DFT (r2SCAN) gives a vacant sulfur site adjacent to a carbon-for-sulfur substitution (Va<sub>S</sub>–C<sub>S</sub>) in 2H-MoS<sub>2</sub> [P6<sub>3</sub>/mmc, #194] (2H polytype, at the measured lattice, charge 0) (remark: such values missed their lab check, which had only other elements) a Mo 3d ΔBE (initial state, defective minus perfect crystal, 3-atom average at 1.9 Å from the defect center) of -0.13 eV, a S 2p ΔBE (initial state, defective minus perfect crystal, 6-atom average at 3.3 Å from the defect center) of 0.00 eV and a S 2p ΔBE (initial state, defective minus perfect crystal, 6-atom average at 3.7 Å from the defect center) of 0.05 eV.